crystal	symmetry	case	theory	result
Pd2Cu3	R-3m, rhombohedral	(10-11) facet, 7.0 Å thin film	DFT (PBE)	mean nearest-neighbor separation 2.520 angstrom; height difference between the highest and lowest nuclei in the film 5.825 angstrom; separation of the closest pair of atoms 2.474 angstrom
NiAl (nickel monoaluminide)	C2/m, monoclinic	(100) facet, 21.4 Å thin film	r2SCAN meta-GGA	mean nearest-neighbor separation 2.430 angstrom; height difference between the highest and lowest nuclei in the film 19.76 angstrom; separation of the closest pair of atoms 2.385 angstrom
PtPd2Hg	C2/m	(010) surface, 8.7 Å film	DFT (PBE)	mean nearest-neighbor separation 2.739 angstrom; height difference between the highest and lowest nuclei in the film 7.674 angstrom; separation of the closest pair of atoms 2.673 angstrom
SnGeSe2	Pmc2_1, orthorhombic	two-dimensional (2D) nanosheet, thickness of 2 layers	rev-vdW-DF2	mean nearest-neighbor separation 2.631 angstrom; thickness t measured between outermost atomic centres 8.442 angstrom; average layer-to-layer distance 5.613 angstrom